Computed values

Crystal, Symmetry, Functional, Result
Sn2Ga3, "R-3m, no. 166", DFT-r2SCAN, interband ε_2 at 0.5 eV 97; interband ε_2 at 0.75 eV 51; interband ε_2 at 1 eV 50; interband ε_2 at 1.25 eV 58; interband ε_2 at 1.5 eV 47; interband ε_2 at 2 eV 18
PbC4NH5S2, "P-1, no. 2", DFT-r2SCAN, principal EFG component V_zz at the N site -7.43 ×10²¹ V/m²; nitrogen electric field gradient (EFG) asymmetry parameter 0.27; magnitude of e²qQ/h at the N site 3.67 MHz; max. NQR freq. (N) 3.00 MHz; principal EFG component V_zz at the Pb site -30.9 ×10²¹ V/m²; lead electric field gradient (EFG) asymmetry parameter 0.08